Computed values

| Formula | System | Theory | Remark | Thermochemical threshold energy at 0 K [eV] |
|---|---|---|---|---|
| gas-phase dissociative electron attachment e⁻ + NbCl5(SMe2) → NbCl4(SMe2) + Cl⁻ | - | ωB97M-V//ωB97X-D3(BJ) | not checked against measurements | -0.88 |
| gas-phase dissociative ionization e⁻ + BMe2(hfac) → BMe2⁺ + hfac + 2 e⁻ | hfac: hexafluoroacetylacetonato | PBE0-D3(BJ)//ωB97X-D3(BJ) | not checked against measurements | 11.59 |
| ionizing electron–Cr(CO)5(OH2) collision in the gas phase that yields the Cr(CO)5 cation, a neutral H2O fragment and 2 free electrons | - | PBE0-D3(BJ)//ωB97X-D3(BJ) | not checked against measurements; a ground state's spin is unsure | 8.71 |
| gas-phase dissociative ionization e⁻ + MgPhCl → MgPh⁺ + Cl + 2 e⁻ | - | CCSD(T)//ωB97X-D3(BJ) | not checked against measurements | 11.45 |